rev-vdW-DF2 predicts that adsorbed SiCl2 on the mixed Ru/Si-terminated (110) surface of CsCl-type RuSi with a precoverage of 14.4 Si atoms per nm² (0.97 nm² surface supercell) (remark: the surface itself rearranges) has a total net Bader charge summed over the adsorbate atoms of -0.23 e, a work function shift upon adsorption of 0.39 eV and an ω_max of the adsorbate (harmonic) of 518 cm-1.

DFT-HSE06 gives an O vacancy near the interface of SiO2 on relaxed Si0.75Ge0.25(001) (at a depth of 3.1 Å in amorphous SiO2 from interface 1, 2-fold coordinated by Si) (remark: one site in one model; one charge is only metastable; not converged with the cell's size; this method missed its lab check) an E_t − E_v (+2/0), a-SiO2 of 2.69 eV and a (+2/0) charge transition level below the CBM of amorphous SiO2 of 4.78 eV.

rev-vdW-DF2 predicts that nitrogen atom on ruthenium (0001) at a Me-amd precoverage of 3.1 per nm² (1.59 nm² cell, Me-amd: N,N'-dimethylacetamidinate) has a total net Bader charge summed over the adsorbate atoms of -0.91 e, a work function shift upon adsorption of 0.02 eV and an ω_max of the adsorbate (harmonic) of 550 cm-1.

DFT-HSE06 gives the Mg–Ti complex (Mg_{Al}–Ti_{Al}) in wurtzite aluminum nitride (charge +1, spin 1/2, about Cs symmetry, nucleus: Al with 4 N at 1.87 to 1.91 Å, 1.91 Å from the atom with the most spin, mean of 2 alike) (remark: the isotropic part lacks core polarization) a smallest-magnitude principal component of A(²⁷Al) of -24.2 MHz, an intermediate-magnitude principal value of the ²⁷Al hyperfine tensor of -26.7 MHz and a principal ²⁷Al hyperfine coupling of largest magnitude of -27.6 MHz.

rev-vdW-DF2 on r²SCAN+rVV10 geometries gives one H2O molecule in amorphous MgSiO3 (at one cell's bottleneck, in a ring of 1 Mg, 5 Si and 6 O atoms, centred 1.23 Å from the nearest atom of the undisturbed glass, closest contact H to O 1.51 Å) (remark: not checked against measurements; a learned potential made the glass; bonds of the glass change; for the intact gas, which may also react with the glass; one of the path's saddles is unconfirmed, so the barrier may be too low; a lower path may be missing) a bottleneck energy of the easiest permeation path through the glass, relative to the permeant in vacuum of 0.90 eV and an overall diffusion barrier along the optimal minimum-energy path (MEP) through the glass, referenced to the lowest-energy site of 2.08 eV.

transition-state theory with Eckart tunneling on ωB97M-V//ωB97X-D3(BJ) predicts that the gas-phase protolysis NbF3I2 + HI → NbF2I3 + HF (remark: this method missed its lab check on rates) has a log10 k at 100 °C (high-pressure limit, k in cm³ molecule⁻¹ s⁻¹) of -20.4, a log10 k at 200 °C (high-pressure limit, k in cm³ molecule⁻¹ s⁻¹) of -19.0, a log10 k at 300 °C (high-pressure limit, k in cm³ molecule⁻¹ s⁻¹) of -18.1 and a log10 k at 400 °C (high-pressure limit, k in cm³ molecule⁻¹ s⁻¹) of -17.4.

DFT-r2SCAN gives the vacancy–H complex (V_{N}–H_{i}) in β-silicon nitride (at the N site with 3 Si neighbors (average distance 1.74 Å), spin moment 0 μB in the -2 charge state and 1 μB in the -3 charge state) (remark: such values missed their lab check) a Franck–Condon shift d_FC in charge state -2, from the geometry of charge state -3 of 1.10 eV, a HR factor, q = -2, starting at the q = -3 geometry of 20, an effective phonon energy ħΩ in charge state -2, along the -2/-3 configuration coordinate of 48 meV, a Franck–Condon shift d_FC in charge state -3, from the geometry of charge state -2 of 0.92 eV, a HR factor, q = -3, starting at the q = -2 geometry of 18 and an effective phonon energy ħΩ in charge state -3, along the -2/-3 configuration coordinate of 45 meV.

HSE06 ΔSCF predicts that an O atom (bonded to 3 Hf at 1.97 to 2.27 Å; 2.7 Å from the defect's centre; 1.2 Å into the amorphous HfO2 from the SiO2/HfO2 interface nearest the channel's upper face) at an O vacancy (charge +2; 0.9 Å into the amorphous HfO2 from the SiO2/HfO2 interface nearest the channel's upper face) in a stack of HfO2-on-SiO2 dielectric stack on the (110) surface of silicon (remark: atoms' shifts narrowly missed their lab check; one small model of the interface; includes a wider rearrangement of the stack) has an O 1s chemical shift relative to the same atom in the absence of the defect of 0.93 eV.

DFT-r2SCAN gives an In atom (bonded to 4 O; 3.01 Å from the defect) at an O vacancy holding one H (charge +1; as H on metal; the missing O was bonded to 2 In and 2 Zn; nearest metals Zn at 2.2 Å, Zn at 2.3 Å, In at 2.3 Å, In at 2.6 Å and In at 3.0 Å) in amorphous oxide of In and Zn in the atomic ratio 2:1 (remark: such values missed their lab check, which had only other elements; a learned potential made the glass) a nuclear quadrupole interaction constant C_Q(¹¹⁵In) of -210 MHz and an asymmetry parameter η of the electric field gradient tensor of 0.62.

DFT-r2SCAN predicts that an H atom (neighbours Zn at 1.57 Å (which has 3 O), Zn at 1.74 Å (3 O); nearest O at 2.41 and 2.48 Å) at an O vacancy with one H 2.0 Å away (charge 0; as H on metal; the missing O was bonded to 4 Zn; the metals nearest to the vacant site are Zn at 1.9 Å, Zn at 1.9 Å, Zn at 2.3 Å, Zn at 2.4 Å and Zn at 3.4 Å) in amorphous oxide of In and Zn in the atomic ratio 1:5 (remark: a learned potential made the glass; it may ionize in a larger cell; this form is never the stable one in HSE06) has a s-orbital spin population in the atom's PAW sphere of 0.013 electrons.

DFT-r2SCAN gives a Zn atom (bonded to 4 O; 2.51 Å from the defect) at interstitial H (charge -1; as a hydroxyl; nearest metals Ga at 2.4 Å, Zn at 2.5 Å, Zn at 2.6 Å, Zn at 2.6 Å and Ga at 2.7 Å) in amorphous Ga-Zn oxide (Ga:Zn = 2:1) (remark: not checked against measurements; a learned potential made the glass; metals trap two of the electrons; includes a lasting rearrangement of the glass; without the cell's charged background, about 0.2 eV higher per unit of positive charge; with the core hole its sign may differ) an initial-state Zn 1s core-level shift (CLS) from the mean Zn binding energy in the defect-free film of 0.21 eV and an initial-state contribution to the Zn 1s binding energy shift, referenced to the same atom with no defect present of 0.25 eV.

r²SCAN+rVV10 predicts that an individual rhenium atom on otherwise adsorbate-free NiSi(010) (Pnma indexing, smallest lattice constant b) (remark: this method missed its lab check on barriers; probably depends on the cell's size; the thin slab distorts; the surface is metastable, as it has a lower form) has a lowest hopping diffusion barrier of 2.479 eV.